At the PBEsol level, monoclinic Fe₂TeSeS₂ [Pm, no. 6] (1 + 1 superlattice) (remark: doubtful: the gap is so narrow that the bands may be inverted) shows an effective mass of electrons of 1.65 m_0.
According to RPBE, HgPbMg$_{2}$Se$_{4}$ [P3m1] (2 + 2 superlattice) has an effective mass of electrons of 0.15 m_0.
At the PBE level, CuAu-ordered AlGaN2 [P-4m2] (1 + 1 superlattice) shows an effective mass of electrons of 0.24 m_0.
At the rSCAN level, tetragonal BaO2 [I4/mmm] shows an effective mass of electrons of 0.56 m_0.
At the r²SCAN level, Cs$_{2}$V$_{2}$I$_{3}$Br$_{3}$ [P$\bar{6}$m2] (1 + 1 superlattice) (remark: doubtful) shows an effective mass of electrons of 2.05 m_0.
At the LAK level, Zn$_{2}$SSe [P$\bar{4}$m2] shows an effective mass of electrons of 0.20 m_0.
According to PBEsol, Na$_{2}$MgGeO$_{4}$ [C2/m] has an effective mass of electrons of 0.34 m_0.
According to PBE, K$_{2}$PtSe$_{2}$ [Immm] has an effective mass of electrons of 0.49 m_0.